Calculated properties

* dissociative electron attachment to gas-phase Ru(CO)<sub>4</sub>(N<sub>2</sub>) producing Ru(CO)<sub>3</sub>(N<sub>2</sub>)⁻ and CO: PBE0-D3(BJ)//ωB97X-D3(BJ) (remark: not checked against measurements) thermochemical onset at 0 K -0.38 eV
* Ta (space group Im-3m), interstitial O: DFT (PBEsol) (remark: not checked against measurements) site energy of O relative to its most favourable site, E<sub>f</sub> − E<sub>f</sub>,min 0.00 eV
* tetragonal HfO<sub>2</sub>:Gd,Nb (P42/nmc, 6.25% Gd and 6.25% Nb relative to all cations), stress-free, one quasi-random Hf28Gd2Nb2O64 cell: DFT (r2SCAN) (remark: the same calculation in r2SCAN+rVV10 missed its lab check; the tetragonal cell is distorted, and is tetragonal only on average) energy relative to the polar orthorhombic Pca2_1 phase 46.5 meV per formula unit
* monoclinic Hf1 O4 Zr1 (space group P2<sub>1</sub>, no. 4), As<sub>i</sub> center, an ordered alloy: DD-RSH-CAM (remark: a lower state may be missing; this method missed its lab check) (+3/+1) defect level above the top of the valence band 3.84 eV, (+3/+1) defect level below the bottom of the conduction band 2.90 eV, (+1/-1) defect level above the top of the valence band 4.30 eV, (+1/-1) defect level below the bottom of the conduction band 2.44 eV
* MgO (space group Fm-3m), vacancy of Mg next to a vacancy of O, charge -1, spin 1/2, about C4v symmetry, nucleus: O with 6 Mg at 2.09 to 2.13 Å, 3.66 Å from the atom with the most spin, mean of 4 alike: DD-PBE0 on HSE06 geometries a<sub>iso</sub>(¹⁷O) -16.6 MHz, electron–nuclear dipolar coupling constant T for ¹⁷O (A∥ = A<sub>iso</sub> + 2T) -2.79 MHz, eQV_zz/h at the ¹⁷O nucleus -0.57 MHz, spin-up minus spin-down electron count in the atom's Voronoi cell 0.018 electrons
* reaction WO(NH<sub>2</sub>)(g) + e⁻ → W(NH<sub>2</sub>)⁺(g) + O(g) + 2e⁻: ωB97M-V//ωB97X-D3(BJ) (remark: not checked against measurements) thermochemical onset at 0 K 14.16 eV
* Ga1 N1, Mn<sub>Ga</sub>–H<sub>i</sub>, charge +1, Cs symmetry, local vibrational mode: the 3rd highest of 4: HSE06 at r2SCAN's lattice (remark: may lie within the host's longitudinal optical band) ω<sub>harm</sub> 772 cm^-1
* the reaction Al(CH3)ClI* → Al(CH3)I* + Cl* on Al/Sc-terminated Al3Sc(111): r2SCAN+rVV10//rev-vdW-DF2 (remark: the same calculation in rev-vdW-DF2 missed its lab check) reaction barrier measured from the adsorbed reactant 0.38 eV, E<sub>TS</sub> relative to the gas-phase reactant -1.77 eV
* H<sub>2</sub> dissociation (H<sub>2</sub>* → 2 H*) on Ru(0001) with 1.9 preadsorbed acac ligands per nm², 1.59 nm² cell, acac: acetylacetonate: harmonic transition-state theory on optB88-vdW//rev-vdW-DF2 (remark: the same calculation in rev-vdW-DF2 missed its lab check on clean surfaces' barriers; an adsorbed state may be short-lived) decadic logarithm of the forward rate coefficient in s⁻¹ at 200 °C 12.5, decadic logarithm of the forward rate coefficient in s⁻¹ at 300 °C 12.7, decadic logarithm of the forward rate coefficient in s⁻¹ at 400 °C 12.8
* gaseous BCl3(NH3)⁺, doublet, cation of: amminetrichloroboron: ωB97X-D3(BJ) maximum Cl-B-N angle 112 °
* vapor-phase elimination of atomic F from MoF<sub>5</sub>(NH<sub>2</sub>) to give MoF<sub>4</sub>(NH<sub>2</sub>): CCSD(T)//ωB97X-D3(BJ) (remark: not checked against measurements; some of this molecule's thresholds have a large triples correction) BDE at 0 K 3.23 eV
* gaseous FeS2, name: iron disulfide: binary-encounter-Bethe (BEB) theory on Hartree-Fock orbitals with an ωB97M-V threshold (remark: not checked against measurements; its ionization threshold is unsure; Hartree-Fock's electronic state may differ from DFT's; a ground state's spin is unsure; spin-contaminated) σ<sub>ion</sub> (total, electron impact, 10 eV) 0.0975 Å², σ<sub>ion</sub> (total, electron impact, 12 eV) 0.808 Å², σ<sub>ion</sub> (total, electron impact, 15 eV) 2.62 Å², σ<sub>ion</sub> (total, electron impact, 20 eV) 5.11 Å², σ<sub>ion</sub> (total, electron impact, 30 eV) 8.09 Å², σ<sub>ion</sub> (total, electron impact, 50 eV) 10.1 Å²
* Ru at the coincidence boundary between Cu (111) and 3C-SiC (-1-1-1) terminated by C, substituting on the most compressed Cu site, one solute atom per 0.72 nm², matched at 13:9 surface cells, rotated by 13.9°, SiC strained by -1.4% and -1.4%: DFT (r2SCAN) (remark: not checked against measurements; an idealized interface, with no sites tried inside the SiC) E<sub>seg</sub> vs. substitutional solute in bulk Cu (E<sub>seg</sub> < 0: segregation favored) 0.18 eV
* amorphous In-Ga-Zn oxide (In:Ga:Zn = 4:1:1), Zn atom (neighbours O at 1.87, 1.90, 2.00 and 2.11 Å; nearest metal In at 2.90 Å), defect-free, quenched sample 1: r2SCAN ΔSCF (remark: not checked against measurements; a learned potential made the glass) Zn 2p core-level binding energy shift relative to the Zn average in the defect-free film 0.10 eV
* the reaction CH3CO* → CH3* + CO* on Mo(110): optB88-vdW//rev-vdW-DF2 (remark: the same calculation in rev-vdW-DF2 missed its lab check) reaction barrier measured from the adsorbed reactant 1.39 eV
* oxygen vacancy (V_O) in amorphous indium gallium zinc oxide with In:Ga:Zn = 1:3:6, 154-atom sample no. 2: hybrid DFT (HSE06) (remark: a learned potential made the glass; not checked against measurements; corrected for the glass's own relaxation) percolation barrier for migration, referenced to the deepest site, charge +2 1.94 eV